orthorhombic Al4MnNiRu2 (Cmmm) was studied in SevenNet-l3i5 (machine-learned potential) (remark: without LO-TO splitting), where its highest-frequency Γ mode without LO–TO splitting equals 369 cm⁻¹.